First-principles data

- amorphous InGaZnO4 (cooled at 270 K/ps), O atom (of a hydroxyl; neighbours Zn at 1.86 Å (which has 3 O), Zn at 1.96 Å (5 O); H at 0.983 Å; 0.98 Å from the defect) at interstitial H (charge +1; as a hydroxyl; nearest metals Zn at 2.3 Å, Zn at 2.4 Å, Ga at 2.5 Å, Ga at 2.8 Å and In at 3.2 Å), 1 eV broadening, energy scale calibrated to ZnO's measured peak: LAK with a full core hole on r²SCAN geometries (remark: not checked against measurements; a learned potential made the glass) peak cross-section of the O K-edge absorption (1st of 2 peaks) 1.32 Mb, peak cross-section of the O K-edge absorption (2nd of 2 peaks) 0.88 Mb